Calculated properties

formula & system & theory & remark & oxygen K-edge photoabsorption cross section at peak 1 of 3 [Mb] & peak absorption cross section at the oxygen K edge (2nd peak out of 3) [Mb] & O K-edge absorption cross section at the 3rd of 3 peaks [Mb] \\
\hline
InGaZnO₄ (amorphous, quench rate = 270 K/ps) & O atom (neighbours Zn at 1.92 Å (which has 4 O), Zn at 1.95 Å (4 O), In at 2.16 Å (5 O), In at 2.60 Å (5 O)), quench 4, defect-free, rearranged to lower energy, 1 eV broadening, energies calibrated to expt. ZnO peak & r²SCAN with a full core hole & not checked against measurements; a learned potential made the glass & 0.97 & 0.86 & 0.43 \\